Computed values

Formula & Symmetry & Theory & Result & observed \\
\hline
NaSiP & P63mc & the study of doping limits (r2SCAN+rVV10, against HSE06's band edges) & lowest Fermi level attainable by p-type doping, referenced to the VBM -0.39 eV; CBM energy minus n-type Fermi-level pinning energy -0.21 eV; larger of the n-type and p-type doping limits -0.21 eV & - \\
Y3Te2 & P-3m1 & r2SCAN+rVV10 & volume per atom 30.7 A^3/atom & - \\
α-MoB$_{2}$ & P6/mmm & r²SCAN & density ρ 7.45 g/cc; decomposition energy (negative if stable) 178 meV atom⁻¹; cohesive energy (E$_{coh}$) 6.28 eV atom⁻¹; electronic DOS g(E$_{F}$) 0.49 per eV per atom & density = 7780 kg/m³ (AlB2 type), cohesive energy = 6.55 eV per atom (hexagonal, atomization energy from thermochemical data at 298 K) \\
Al$_{2}$Co$_{5}$Tc & I4/mmm & r²SCAN & formation energy -0.18 eV atom⁻¹ & - \\